First-principles data

CHGNet 0.3.0 (machine-learned potential) predicts that FeSi5 (I4/mcm) (-1% biaxial strain in the (001) plane) has an elastic strain energy of 1.252 meV per atom and an avg. in-plane stress (+ = tension) of -1.407 GPa.
DFT-r2SCAN predicts that tetragonal FK<sub>3</sub>O<sub>4</sub>Se (I4/mcm) (+1.5% [100]/[001] shear strain) has an elastic strain energy of 0.312 meV per atom and a σ<sub>shear</sub> of 0.383 GPa.
PET-OMat-S (machine-learned potential) predicts that gahnite (Al<sub>2</sub>O<sub>4</sub>Zn) (ε_[110] = +0.5%, uniaxial) has an elastic strain energy of 0.204 meV per atom and a σ<sub>uniaxial</sub> (tensile > 0) of 1.364 GPa.
DFT-PBEsol predicts that Nb4W2Mo3 (P-3m1) (+0.5% biaxial strain in the (0001) plane) has an elastic strain energy of 0.645 meV per atom and an avg. in-plane stress (+ = tension) of 1.581 GPa.
DFT-PBEsol gives zinc-blende GaSb (F-43m) (-2.4% biaxial strain in the (001) plane, other dimensions held) an elastic strain energy of 13.46 meV per atom and an avg. in-plane stress (+ = tension) of -3.148 GPa.
PET-OMAD-S (machine-learned potential) predicts that Cr3Ge (Pm-3n) (-4.5% biaxial strain in the (111) plane) has an elastic strain energy of 72.20 meV per atom and an avg. in-plane stress (+ = tension) of -24.14 GPa.
DFT-r2SCAN gives trigonal GePbSi (P-3m1) (biaxial ε<sub>∥</sub> = +1.2%, (0001) plane) (remark: doubtful) an elastic strain energy of 1.507 meV per atom.
SCC-DFTB (tight binding) gives hexagonal diamond Si (P6<sub>3</sub>/mmc) (biaxial ε<sub>∥</sub> = -2.4%, (11-20) plane) an elastic strain energy of 15.92 meV per atom and an avg. in-plane stress (+ = tension) of -5.318 GPa.
PET-OMat-S (machine-learned potential) predicts that trigonal AgScSe<sub>2</sub> (P-3m1) (biaxial ε<sub>∥</sub> = +0.75%, (10-10) plane) has an elastic strain energy of 0.660 meV per atom and an avg. in-plane stress (+ = tension) of 0.618 GPa.
DFT-HSE06 predicts that rhombohedral MgO<sub>8</sub>Pd<sub>4</sub> (R-3m) (+2.4% [11-20]/[1-100] shear strain) has an elastic strain energy of -80.89 meV per atom and a σ<sub>shear</sub> of -3.801 GPa.
PET-OMat-S+D3(BJ) (machine-learned potential) gives monoclinic Hf<sub>2</sub>N<sub>2</sub>O (C2/m) (biaxial ε<sub>∥</sub> = -2%, (001) plane) an elastic strain energy of 12.90 meV per atom and an avg. in-plane stress (+ = tension) of -8.999 GPa.
GFN1-xTB (tight binding) predicts that zinc-blende InP (F-43m) (+4.5% shear strain between [001] and [110]) has an elastic strain energy of 5.646 meV per atom and a σ<sub>shear</sub> of 1.522 GPa.
DFT-PBEsol gives tetragonal perovskite BaO<sub>3</sub>Ti (ε_[110] = +1.2%, uniaxial) an elastic strain energy of 1.452 meV per atom and a σ<sub>uniaxial</sub> (tensile > 0) of 3.212 GPa.
SevenNet-0 (machine-learned potential) gives orthorhombic ordered Zr<sub>0.5</sub>Ti<sub>1.5</sub>Ge (Fmm2) (+2.4% [100] uniaxial strain, lateral dimensions fixed) an elastic strain energy of 5.330 meV per atom and a σ<sub>uniaxial</sub> (tensile > 0) of 3.863 GPa.
MACE-MPA-0 (machine-learned potential) gives monoclinic N<sub>3</sub>Nb<sub>2</sub>V (Cm) (ε_[100] = +1.2%, uniaxial) an elastic strain energy of 1.533 meV per atom and a σ<sub>uniaxial</sub> (tensile > 0) of 4.067 GPa.
DFT-PBEsol predicts that GeSe2 (I-42d) (-1% biaxial strain in the (110) plane) has an elastic strain energy of 0.601 meV per atom and an avg. in-plane stress (+ = tension) of -0.359 GPa.